DFT results

With HSE12, we obtain for a sheet of TiS2 an electron affinity of 5.43 eV. With HISS, we obtain for the point defect v_Ni^0 (next to 4 Fe, 4 Ni and 4 Pt) in tetragonal Fe2Pt3Ni3 in #98 (calculated in a cell of 32 atoms) a density of states within about 0.4 eV of the Fermi level of 0.249 states/eV per atom, a spin polarisation near the Fermi level of -18.62 %, a net spin moment of the cell of 41.1 μB and a largest spin moment on one atom of 3.541 μB. Calculations on the point defect Ir_Al in CsCl-type iron monoaluminide (sublattice concentration 1/16) with HSE06 (remark: doubtful: it includes the strain energy of another functional's geometry) yield a substitution energy of -8.11 eV. With r²SCAN+rVV10, we obtain for the point defect Cu_Ca in ilmenite-type calcium metastannate (sublattice concentration 1/8) a net spin moment of the cell of 1 μB and a largest spin moment on one atom of 0.662 μB. With r2SCAN, we obtain for the point defect Cl_O (next to 2 Nb) in trigonal K3Nb2BiO9 in #164 (sublattice concentration 1/18) a lattice constant c of 7.199 Å, a mean distance from the doped site to its 2 nearest neighbours of 2.575 Å and a change in volume per atom of 6.965 %. With r2SCAN, we obtain for the point defect O_i^0 in tetragonal Sc2S in #129 (calculated in a cell of 24 atoms) a largest shift of a host atom of 0.239 Å. With r2SCAN, we obtain for rhombohedral MgHf2Pt4Zn in #166 a volume of 16.6 Å³ per atom. With PBEsol, we obtain for a (11-20)-cut slab of BaAlSnH (thickness ≈ 11 Å, indices referred to the ordered cell, Cl substituted for the outermost H) a height between the outermost atoms of 12.26 Å and a distance from a replaced site to the nearest atom of the rest of the film of 2.271 Å. With LDA, we obtain for tetragonal WRh4Pt4(001) in #139 (5.8 Å thick layer) (remark: doubtful: it includes the strain energy of another functional's geometry) a surface energy of 3.17 J/m². With PBEsol, we obtain for the point defect v_Ga^0 in tetragonal Ba3GaO5 in #140 (calculated in a cell of 36 atoms) a density of states within about 0.4 eV of the Fermi level of 0.686 states/eV per atom. With r²SCAN+D3(BJ)-ATM, we obtain for VMo in Fd-3m a formation energy of -0.10 eV per atom. With r2SCAN, we obtain for the (110) surface of Ta4NbIr5 in P4/mmm (8.1 Å film) a work function of 4.67 eV. With r2SCAN, we obtain for the point defect Ge_In in cubic ZrPtPdIn in #216 (sublattice concentration 1/8) a density of states within about 0.4 eV of the Fermi level of 0.514 states/eV per atom. With BEEF-vdW, we obtain for tetragonal YRe4Si2 in #136 a density of states within about 0.4 eV of the Fermi level of 0.483 states/eV per atom. With HSE03, we obtain for the point defect v_Ca^0 in hexagonal CaHg2 in #191 (calculated in a cell of 36 atoms) a density of states within about 0.4 eV of the Fermi level of 0.433 states/eV per atom. With LDA, we obtain for tetragonal Co2Cu2Ag3Al in #99 (remark: doubtful: it includes the strain energy of another functional's geometry) a formation energy of 0.15 eV per atom.